Simulation summary

1. reaction Al(CH3)3F* → Al(CH3)3* + F* on Al-terminated RuAl(100) precovered with 16.7 F per nm², 1.07 nm² surface supercell: rev-vdW-DF2 (remark: this method puts whole depositions too far uphill; the surface itself rearranges; an adsorbed state may be short-lived; the search may have missed a lower arrangement of the layer) reaction energy at infinite separation of the adsorbed species 0.09 eV